Ni9Fe2Sb [P4/mmm, No. 123] | r2SCAN | modulus of the Fe atomic spin moment with SO coupling: 3.23 μ_B
Ag3Ga5 [Pmm2] | r2SCAN | Ag 4d electron count per atom (filled states): 9.8 | band center ε_4d − EF of occupied Ag states: -5.26 eV | Ga 4s electron count per atom (filled states): 1.3 | band center ε_4s − EF of occupied Ga states: -5.58 eV | Ga 4p electron count per atom (filled states): 2.0 | band center ε_4p − EF of occupied Ga states: -4.26 eV
HfPr2S5 [Pnma, No. 62] | r2SCAN shifted to the HSE06 gap (remark: 4f levels left out) | theoretical absorption threshold measured from the band-gap energy: 0.70 eV | direct absorption onset at α = 10 μm⁻¹: 3.22 eV | α at 589 nm (direct transitions only): 0.092 per μm | ideal solar cell efficiency for a 0.5 μm thick absorber with direct absorption only: 10.5 %
Zn2Rh4FeTi [P4/mmm, No. 123] | r2SCAN | Ti 3d electron count per atom (filled states): 2.8 | band center ε_3d − EF of occupied Ti states: -2.61 eV | Fe 3d electron count per atom (filled states): 6.4 | band center ε_3d − EF of occupied Fe states: -3.66 eV | Rh 4d electron count per atom (filled states): 8.5 | band center ε_4d − EF of occupied Rh states: -2.60 eV